With r²SCAN, for its lowest face, we obtain for Hf₁₅Y₁₂N₂₈ [R-3m] a specific surface energy of 0.49 J m⁻² and a workfunction ϕ of 5.50 eV.

With r²SCAN, we obtain for MoGa₇In₈F₃₂ [P-1] a rigidity modulus of 16 GPa and a Young's modulus E of 40 GPa.

Calculations on Zr₃Ca₂Ge₄ [P2₁/c] with GGA-PBEsol yield a bulk modulus of 92 GPa.

With r²SCAN, we obtain for Ga₂Pd₂Pr [P4/nmm] a bulk modulus of 112 GPa.